At the HSE06 level, ordered Cs0.75Rb0.25Te (No. 6) (remark: doubtful: it includes the strain energy of another functional's geometry) shows a CsTe–RbTe mixing energy (Pbam endmembers as reference) of 3.159 meV atom⁻¹.